Computed values

* SbSe2 (space group C2/m): evGW0@PBEsol calculated electronic band gap 1.1 eV
* monoclinic Ta$_{2}$NbW$_{2}$V$_{4}$ (space group C2/m): BLYP calculated electronic band gap 0.0 eV